A sheet of GeSSe (space group P3m1) (1 layer) was studied in DFT (LDA), where its formation energy per atom equals -0.19 eV per atom. Within DFT-r2SCAN, TaWGe2Si2 (space group #38) (remark: doubtful: it includes the strain energy of another functional's geometry) is found to have a formation energy per atom of -0.15 eV per atom. ZrPtS2Se2 (space group #6) was studied in PET-OMAD-S+D3(BJ) (machine-learned potential), where its formation energy per atom equals -0.91 eV per atom. SnSi (space group #119) was studied in PBE+SOC (remark: doubtful: it includes the strain energy of another functional's geometry), where its formation energy per atom equals 0.37 eV per atom.